Simulation summary

crystal; space group; case; functional; remark; result
AlF2I/γ-TiAl(110) (Al-terminated); -; -; rev-vdW-DF2; -; "shortest Al–Ti bond length between adsorbate and surface 2.74 angstrom; shortest bond from adsorbate Al to surface Al 2.76 angstrom; shortest F–Al bond length between adsorbate and surface 1.90 angstrom; r(Al–F) within the adsorbate 1.84 angstrom; r(Al–I) within the adsorbate 2.56 angstrom"
ordered Hf0.5Zr0.5O2; Pc, #7; tungsten dopant on a hafnium site, total magnetic moment 2 μB for q = -2 and 1 μB for q = -3; DD-r2SCAN; "one charge is never the lowest (negative U); from an extrapolated curve; such values missed their lab check"; "Franck–Condon energy E_FC in final charge state -3, from the ground-state geometry of initial charge state -2 1.43 eV; electron–phonon coupling strength (Huang–Rhys factor) in charge state -3, from the geometry of charge state -2 69"
dissociation of adsorbed CH2CHCHCH2O into adsorbed CH2CHCHCHO and H on Rh(211); -; -; rev-vdW-DF2; this method missed its lab check; intrinsic activation energy of the surface step, from the adsorbed reactant 0.40 eV
gas-phase dissociative ionization e⁻ + AsCl2(SMe) → AsCl(SMe)⁺ + Cl + 2 e⁻; -; -; r2SCAN-D4//ωB97X-D3(BJ); not checked against measurements; thermodynamic threshold (T = 0 K) 10.76 eV